Task: estimate the r2SCAN+U, at the ground state's structure result for Sr2SF2 (P-3m1).
Answer: Ce(III) 5d level depth below E_C (est.) 0.83 eV